Simulation summary

mBEEF gives neutral Ga_Mg (next to 8 Au) in Mg5Au6Ga in C2/m (24 atoms per supercell) (remark: doubtful) a DOS within ~0.4 eV of EF of 0.315 states/eV per atom.
DFT (r2SCAN) predicts that Y_W in D019 WIr3 (25% Y doping) has a DOS within ~0.4 eV of EF of 0.432 states/eV per atom.
HSEsol gives a neutral Au-on-Cu antisite in AuCu in Pmma (32-atom cell) a DOS within ~0.4 eV of EF of 0.217 states/eV per atom.
r2SCAN+SOC gives Mg2TaPt3 in P4/mmm a DOS within ~0.4 eV of EF of 0.415 states/eV per atom.
r2SCAN+SOC gives neutral Xe_i in PdZn2F6 in P-31m (27 atoms per supercell) (remark: doubtful: a missing or small moment may come from starting with too little spin, or none) a DOS within ~0.4 eV of EF of 0.148 states/eV per atom.
DFT (LDA) gives CrPd3 in Pm-3m a DOS within ~0.4 eV of EF of 1.170 states/eV per atom, a spin polarization near the Fermi level of 57.81 %, a highest spin moment of any atom of 2.512 μ_B, a MAE per atom (> 0 for easy axis) of 0.000 meV per atom, a magnetocrystalline anisotropy energy per unit volume (positive values favor an easy axis) of 0.000 MJ/m³ and an orbital moment of the most magnetic element of 0.012 μ_B.
DFT-PBEsol predicts that neutral Va_Ti in Ti2Pd5 in P-1 (28 atoms per supercell) has a DOS within ~0.4 eV of EF of 0.732 states/eV per atom.
DFT-PBEsol gives WFePt2 in P4/mmm a DOS within ~0.4 eV of EF of 0.692 states/eV per atom, a spin polarization near the Fermi level of -30.03 % and a highest spin moment of any atom of 2.963 μ_B.
v2-sregTM predicts that neutral Va_Ru in LaRuGe in P4/nmm (24 atoms per supercell) has a DOS within ~0.4 eV of EF of 0.762 states/eV per atom.
DFT (r2SCAN) predicts that neutral Va_Al (4-fold site) in Hf2TiRh2NiAl3 in Amm2 (27 atoms per supercell) has a DOS within ~0.4 eV of EF of 0.508 states/eV per atom.
DFT (r2SCAN) gives V4AlGa5 in P1 a DOS within ~0.4 eV of EF of 0.430 states/eV per atom and an excess enthalpy over a mechanical mixture of C2/m V2Al3 and C2/m V2Ga3 of -4.144 meV per atom.
BEEF-vdW gives Sn_Ga (next to 12 Fe) in Fe7Ga3 in P-1 (on 1 of 9 sublattice sites) a DOS within ~0.4 eV of EF of 0.696 states/eV per atom, a spin polarization near the Fermi level of -45.04 %, a total magnetization of the cell of 46.52 μ_B and a highest spin moment of any atom of 2.351 μ_B.
r2SCAN+SOC gives Na_Hf in HfNb2C2 in C2/m (on 1 of 7 sublattice sites) a DOS within ~0.4 eV of EF of 0.395 states/eV per atom.
DFT-PBEsol predicts that LaInAl in Pnma has a DOS within ~0.4 eV of EF of 0.689 states/eV per atom, a VRH shear modulus G of 35.11 GPa, a Young's modulus (Voigt–Reuss–Hill average) of 89.00 GPa and an isotropic Poisson ratio (VRH) of 0.268.
DFT-PBEsol gives Zr_Sr in Sr2HfAlO6 in Fm-3m (on 1 of 8 sublattice sites) a DOS within ~0.4 eV of EF of 0.468 states/eV per atom.
optB88-vdW gives Si_Sb in Y6FeSb2 in P-62m (on 1 of 6 sublattice sites) a DOS within ~0.4 eV of EF of 1.058 states/eV per atom, a spin polarization near the Fermi level of 3.92 %, a total magnetization of the cell of 0.728 μ_B and a highest spin moment of any atom of 1.142 μ_B.
DFT-PBEsol gives Ni substituting for Au in beta-Ti3Au in Pm-3n (12.5% Ni) a DOS within ~0.4 eV of EF of 1.117 states/eV per atom.
SG4 predicts that neutral Ti_Al in Ti2Pt2Cu2InAl in P-4m2 (32 atoms per supercell) has a DOS within ~0.4 eV of EF of 0.467 states/eV per atom.
BEEF-vdW gives GdPd2O4 in I41/a a DOS within ~0.4 eV of EF of 0.512 states/eV per atom, a spin polarization near the Fermi level of 4.93 % and a highest spin moment of any atom of 6.750 μ_B.
optB86b-vdW predicts that Cu3Sn in P6_3/mmc has a DOS within ~0.4 eV of EF of 0.264 states/eV per atom.
hybrid DFT (HSE06) gives Mn_Mg in SrMg4La in F-43m (on 1 of 16 sublattice sites) a DOS within ~0.4 eV of EF of 0.662 states/eV per atom, a spin polarization near the Fermi level of -3.05 %, a total magnetization of the cell of 4.809 μ_B and a highest spin moment of any atom of 4.825 μ_B.
DFT (LDA) predicts that SrCa3Zn8 in P3m1 has a DOS within ~0.4 eV of EF of 0.471 states/eV per atom.
DFT-PBEsol predicts that Ti4CuNi in P4/mmm has a DOS within ~0.4 eV of EF of 0.775 states/eV per atom, a VRH shear modulus G of 62.36 GPa, a Young's modulus (Voigt–Reuss–Hill average) of 163.6 GPa, an elastic stiffness constant C11 of 235.0 GPa, an elastic stiffness constant C12 of 82.06 GPa and an elastic stiffness constant C13 of 123.8 GPa.
r2SCAN+SOC predicts that Ga_Si (9-fold site) in h-ScRuSi (on 1 of 9 sublattice sites) has a DOS within ~0.4 eV of EF of 0.249 states/eV per atom.
r2SCAN+rVV10 gives Ge substituting for Ga (4-fold site) in SrFeGa4 in Pmma (1 in 16) a DOS within ~0.4 eV of EF of 0.396 states/eV per atom, a spin polarization near the Fermi level of -31.30 % and a highest spin moment of any atom of 1.962 μ_B.
GAM gives Mg3Y3Rh2Zn in P31m a DOS within ~0.4 eV of EF of 0.661 states/eV per atom.
r2SCAN-L gives Sc_Nb in Nb3Te in Pm-3n (on 1 of 24 sublattice sites) a DOS within ~0.4 eV of EF of 0.525 states/eV per atom.
HISS predicts that Cl_Se (site 2 of 4) in TiHf2TaSe8 in P2/m (on 1 of 16 sublattice sites) (remark: doubtful: a reported test of magnetic order or of stability may not show what is said of it) has a DOS within ~0.4 eV of EF of 0.128 states/eV per atom.
AM05 gives SnCo3Ge2 in P6/mmm a DOS within ~0.4 eV of EF of 0.588 states/eV per atom.
optPBE-vdW gives YPdCd in P-62m a DOS within ~0.4 eV of EF of 0.700 states/eV per atom.
SCAN+rVV10 predicts that neutral Va_Ca (site 2 of 2) in Ca3Pd4Al4 in I-42m (33 atoms per supercell) has a DOS within ~0.4 eV of EF of 0.460 states/eV per atom.
BEEF-vdW predicts that Ti3MoC3 in Cmcm has a DOS within ~0.4 eV of EF of 0.370 states/eV per atom.